First-principles data

Ag24PaO4(PO4)7 [I23]
functional: r2SCANh
calculated E_g (direct): 1.71 eV
mass density: 6.70 g/cm3
energy above the convex hull of competing phases: 37 meV/atom

Mg3Rh2F12 [P-421m], (001) surface
functional: r2SCAN
CO bond distance in the adsorbed state: 1.122 Å

Ba16GdSc15O40 [Pm]
functional: r2SCAN
E_form: -3.41 eV/atom

MgC2O4 [P21/c]
functional: HSE06
calculated E_g (direct): 5.30 eV

Ni3Pd2Si5 [P21/c]
functional: r2SCAN
E_form: -0.46 eV/atom

Nb12InPbSi4C6 [P-6], (0001) surface
functional: r2SCAN
γ_surf: 1.61 J m⁻²

cubic lead zirconate [Pm-3m]
functional: an optimally tuned hybrid with spin-orbit coupling
calculated band-gap energy: 3.26 eV

Li3TeF [Pm-3m]
functional: r2SCAN+rVV10
calculated band-gap energy: 3.31 eV

thallium triiodide [Cmcm]
functional: r2SCAN+rVV10
mass density: 5.72 g/cm3
energy above the convex hull of competing phases: 49 meV/atom
cohesive energy: 2.01 eV/atom

Nd8V7SiO32 [I222]
functional: HSE06
remark: 4f levels left out
calculated band-gap energy: 1.09 eV

TaGa3 [P6/mmm]
functional: r2SCAN
mass density: 10.19 g/cm3
cohesive energy: 4.22 eV/atom
density of states at the Fermi level: 0.336 per eV per atom

Mg3ZnO4 [Cm]
functional: r2SCAN
calculated E_g (direct): 3.41 eV

Fe6CuAlC [F-43m], (311) surface
functional: r2SCAN
γ_surf: 2.16 J m⁻²

MgTlAs [P4/nmm]
functional: HSE06
calculated band-gap energy: 0.26 eV

Ca3LaAsTe2Se [R3m]
functional: r2SCAN+rVV10
magnetization M: 0.00 μB/atom

Cs2HfI4Cl2 [I4/mmm], (101) surface, against: water
functional: band alignment in G0W0 (on r2SCAN's bands)
remark: about 0.3 eV more on a face of like energy; the crystal distorts in a learned potential
depth of the G₀W₀ valence band maximum below the water oxidation level at pH 7: 1.89 eV

YZnAsO [P4/nmm]
functional: r2SCAN+rVV10
magnetization M: 0.00 μB/atom

ZrNiGe half-Heusler
functional: rev-vdW-DF2
mass density: 7.34 g/cm3
energy above the convex hull of competing phases: -59 meV/atom

Zr4Ni4Ge3Si [P-43m], (110) surface, no spin
functional: r2SCAN+rVV10
γ_surf: 2.69 J m⁻²

CsHTe [Pnna]
functional: HSE06
calculated E_g (direct): 3.11 eV
calculated E_gap with SO coupling: 3.02 eV
mass density: 4.14 g/cm3
energy above the convex hull of competing phases: 40 meV/atom

CuMg2N2 [I4/mmm], (001) surface
functional: r2SCAN+rVV10
γ_surf: 1.18 J m⁻²

La2Ac2AlN3 [I4mm]
functional: r2SCAN
volume: 22.1 Å^3/atom

lithium orthoniobate [Pmn21]
functional: DD-r2SCANH with spin-orbit coupling
calculated band-gap energy: 8.76 eV

Heusler AgAuZn2, (100) surface
functional: r2SCAN
electron work function: 4.26 eV